First-principles data

At the DFT (r2SCAN) level, S_i diffusion in tungsten monocarbide (WC) (#187) (in its stable configuration S displaces C and occupies its site, at the highest-energy transition state for 3D diffusion, S coordinated by 3 W and 6 C) shows a shortest S-W interatomic distance of 2.06 Å, a shortest S-C interatomic distance of 2.26 Å, a d(S–nearest ideal W site) of 1.68 Å and a sulfur hopping distance of 2.82 Å.